Calculated properties

BaZnSnS4 (space group Fdd2), Sb on Sn's site, site 16b at 0.11 0.38 0.75, in the growth that favours it most / r2SCAN+rVV10 with HSE06 band edges / charge-state +1 formation energy (E_F at the VB maximum): -0.86 eV / charge-state 0 formation energy (E_F at the VB maximum): 0.95 eV / charge-state -1 formation energy (E_F at the VB maximum): 3.09 eV
orthorhombic CaTiO3 (space group Pnma), Ca vacancy, in the growth that favours it most / r2SCAN with HSE06 band edges (remark: By its imaginary polar vibration the perfect crystal would distort at 0 K, and these numbers are for the undistorted form) / charge-state +4 formation energy (E_F at the VB maximum): -0.53 eV / charge-state +3 formation energy (E_F at the VB maximum): 0.06 eV / charge-state +2 formation energy (E_F at the VB maximum): 1.08 eV / charge-state +1 formation energy (E_F at the VB maximum): 2.45 eV / charge-state 0 formation energy (E_F at the VB maximum): 3.94 eV / charge-state -2 formation energy (E_F at the VB maximum): 5.44 eV